First-principles data

alpha-CdP₂ was studied in r²SCAN+rVV10, where its density equals 4.18 g/cm³, its energy above competing phases equals -29 meV/atom and its cohesive energy equals 2.98 eV/atom. When CdP2 (Pna21) is measured, the density is 4.19 g/cm³ (α, single crystal, directly measured density).
Within r2SCAN meta-GGA, hexagonal Ti₄GaSn (P-6m2, no. 187) is found to have a density of 6.12 g/cm³, an energy above competing phases of 41 meV/atom, a cohesive energy of 4.54 eV/atom and a states at Fermi level of 0.61 per eV per atom.
Within r²SCAN+rVV10, cubic Rb₂PdF₆ (Fm-3m, no. 225) is found to have a density of 4.37 g/cm³, an energy above competing phases of 9 meV/atom and a cohesive energy of 3.64 eV/atom.
Within r2SCAN meta-GGA, rhombohedral Y₂Se (R-3m, no. 166) is found to have a density of 5.06 g/cm³, an energy above competing phases of 60 meV/atom, a cohesive energy of 4.88 eV/atom and a states at Fermi level of 0.64 per eV per atom.